Compound & Space group & Case & Functional & Remark & Substitution energy [eV] \\
\hline
AlB2-type TiB$_{2}$ & - & bismuth at the titanium position (Bi$_\text{Ti}$), 1-in-8 replacement & rMS-RPBEl & - & 9.70 \\
RhSrKH$_{6}$ & F$\bar{4}$3m & ruthenium at the rhodium position (Ru$_\text{Rh}$), 1-in-8 replacement & SevenNet-l3i5 (machine-learned potential) & - & 0.36 \\
Cu$_{3}$MgBa$_{2}$Sb$_{4}$ & C222 & gold at the copper position (Au$_\text{Cu}$) (4-fold site), 1-in-9 replacement & PET-MAD-S 1.6 (machine-learned potential) & - & -0.52 \\
ScHf5N6 & C2/m & C substituting for N (site 1 of 2), 1 in 18 & HSE06 hybrid DFT & doubtful & 1.04 \\
cubic spinel In$_{2}$CdO$_{4}$ & - & cobalt at the indium position (Co$_\text{In}$), 1-in-8 replacement & r2SCAN meta-GGA & - & 1.91 \\
2Ha-TaSe$_{2}$ & - & scandium at the tantalum position (Sc$_\text{Ta}$), 1-in-8 replacement & r2SCAN meta-GGA & doubtful: it includes the strain energy of another functional's geometry & -1.27 \\
alpha-PbO2 & Pbcn & Cr substituting for Pb, 1 in 8 & MS-B86bl & doubtful: it includes the strain energy of another functional's geometry & -2.53 \\
Hf3S4Te2 & C2/m & Nb substituting for Hf (5-fold site), 1 in 9 & HSE06+D3(BJ) & - & 2.61 \\
Ni$_{6}$MnSb & P$\bar{6}$m2 & silver at the nickel position (Ag$_\text{Ni}$) (site 2 of 2), 1-in-18 replacement & PET-OMat-S (machine-learned potential) & not the ground state & 1.04 \\
Ga$_{3}$Mg$_{6}$Ba$_{2}$ & P31m & tin at the gallium position (Sn$_\text{Ga}$), 1-in-9 replacement & r2SCAN meta-GGA & - & -0.76 \\
MgCd2Te3 & Cc & Ga substituting for Cd (site 2 of 2), 1 in 12 & AM05 & doubtful: it includes the strain energy of another functional's geometry & 0.83 \\
VCu$_{3}$S$_{3}$Te & R3m & bismuth at the tellurium position (Bi$_\text{Te}$), 1-in-4 replacement & DFT-LDA & doubtful: it includes the strain energy of another functional's geometry & 1.62 \\
CuPdF$_{6}$ & R$\bar{3}$ & nickel at the copper position (Ni$_\text{Cu}$), 1-in-4 replacement & r2SCAN meta-GGA & - & -1.44 \\
HfCuTlSe$_{3}$ & Cmcm & zinc at the copper position (Zn$_\text{Cu}$), 1-in-6 replacement & TM & doubtful: it includes the strain energy of another functional's geometry & 0.16 \\
PdRb$_{2}$N$_{2}$O$_{4}$Cl$_{2}$ & Cmce & sulfur at the oxygen position (S$_\text{O}$), 1-in-16 replacement & r2SCAN+D3(BJ) & - & 1.83 \\
CoTl2GeO6 & R3 & Pb substituting for Ge, 1 in 4 & N12 & doubtful: it includes the strain energy of another functional's geometry & 2.86 \\
scheelite-type MoCaO$_{4}$ & I4$_{1}$/a & erbium at the calcium position (Er$_\text{Ca}$), 1-in-4 replacement & DFT (PBEsol) & - & -0.32 \\
CrNa$_{3}$Cl$_{6}$ & P$\bar{3}$1c & sulfur at the chlorine position (S$_\text{Cl}$), 1-in-24 replacement & r2SCAN+rVV10 & doubtful: it includes the strain energy of another functional's geometry & 2.69 \\
ZrO2 & Pca21 & In substituting for Zr, 1 in 8 & HSE06 hybrid DFT & doubtful: it includes the strain energy of another functional's geometry & 8.82 \\
Sr4CaB3N6 & Im-3m & O substituting for N, 1 in 12 & vdW-DF-cx & doubtful: it includes the strain energy of another functional's geometry & -2.21 \\
chalcopyrite SnCdAs$_{2}$ & - & aluminum at the cadmium position (Al$_\text{Cd}$), 1-in-8 replacement & SG4 & doubtful & -0.20 \\
Bi3InS6 & Cm & I substituting for S (site 3 of 6), 1 in 18 & HSE06+D3(BJ) & doubtful: it includes the strain energy of another functional's geometry & 0.71 \\
Sn2Si2Ge3 & Cm & Ga substituting for Sn (site 2 of 4), 1 in 12 & r2SCAN meta-GGA & - & -0.27 \\
PtS & P4$_{2}$/m & lutetium at the platinum position (Lu$_\text{Pt}$) (site 1 of 3), 1-in-16 replacement & r2SCAN meta-GGA & - & -2.73 \\